Task: estimate the r²SCAN+rVV10 result for antimony cluster containing 5 atoms, supported on rhodium(111) (adsorbed without reacting with the surface) (remark: this method missed its lab check; the program warned about an electronic state; the slab's magnetism may be an artefact).
Answer: heaped or upright minus flat-lying energy difference 3.24 eV

Task: estimate the DFT (PBEsol) result for a 4-atom Zn cluster on a free monolayer of MoS2, with one top S in 16 missing (unreacted with the surface) (remark: the same calculation in r2SCAN+rVV10 missed its lab check; the flat form isn't level).
Answer: heaped or upright minus flat-lying energy difference -0.12 eV

Task: estimate the HSE06+D3(BJ)//r²SCAN+rVV10 result for Zn_6 adsorbed on 4H-SiC(0001) precovered with 1 ML of H (one atop each topmost Si) (adsorbed without reacting with the surface) (remark: the same calculation in r2SCAN+rVV10 missed its lab check; a larger cell may hold a lower, longer shape).
Answer: heaped or upright minus flat-lying energy difference 0.09 eV

Q: What does r²SCAN+rVV10 give for a 2-atom Mg cluster on Si(100)-(2×1), with one H on each dimer atom (unreacted with the surface) (remark: this method missed its lab check)?
A: The heaped or upright minus flat-lying energy difference is 0.17 eV.

Task: estimate the DFT (PBEsol) result for In_4 adsorbed on the (2×1) O/Mo(110) surface with 0.50 ML O in triply coordinated sites (adsorbed without reacting with the surface) (remark: the same calculation in r2SCAN+rVV10 missed its lab check).
Answer: heaped or upright minus flat-lying energy difference 0.51 eV

Task: estimate the HSE06+D3(BJ)//r²SCAN+rVV10 result for a cluster of 4 Co atoms on the bare monoclinic ZrO<sub>2</sub>(-111) surface (adsorbed without reacting with the surface) (remark: the same calculation in r2SCAN+rVV10 missed its lab check).
Answer: heaped or upright minus flat-lying energy difference 0.54 eV

Task: estimate the rev-vdW-DF2 result for a 3-atom Mn cluster on α-cristobalite SiO2(101) with 4.9 F per nm² (unreacted with the surface) (remark: the same calculation in r2SCAN+rVV10 missed its lab check; the flat form isn't level).
Answer: heaped or upright minus flat-lying energy difference -0.90 eV

Task: estimate the HSE06+D3(BJ)//r²SCAN+rVV10 result for a 6-atom Pt cluster on hydroxylated monoclinic HfO2(-111), with 2.3 terminal OH and 2.3 bridging OH per nm² (unreacted with the surface) (remark: the same calculation in r2SCAN+rVV10 missed its lab check; rests on an intact structure that is metastable against reacting with the surface; the flat form isn't level).
Answer: heaped or upright minus flat-lying energy difference -0.79 eV

Q: What does RPBE give for indium cluster containing 6 atoms, supported on iridium(111) (adsorbed without reacting with the surface) (remark: the same calculation in r2SCAN+rVV10 missed its lab check; a larger cell may hold a lower, longer shape)?
A: The heaped or upright minus flat-lying energy difference is 0.69 eV.

Task: estimate the rev-vdW-DF2 result for a cluster of 4 Ru atoms on the bare monoclinic WO<sub>3</sub>(001) surface (adsorbed without reacting with the surface) (remark: the same calculation in r2SCAN+rVV10 missed its lab check; the flat form isn't level).
Answer: heaped or upright minus flat-lying energy difference 1.07 eV

Q: What does DFT (PBEsol) give for a 6-atom In cluster on monolayer MoSe2 (unreacted with the surface) (remark: the same calculation in r2SCAN+rVV10 missed its lab check; a larger cell may hold a lower, longer shape)?
A: The heaped or upright minus flat-lying energy difference is -0.25 eV.

Task: estimate the DFT (PBEsol) result for magnesium cluster containing 4 atoms, supported on platinum(111) (adsorbed without reacting with the surface) (remark: the same calculation in r2SCAN+rVV10 missed its lab check).
Answer: heaped or upright minus flat-lying energy difference 2.26 eV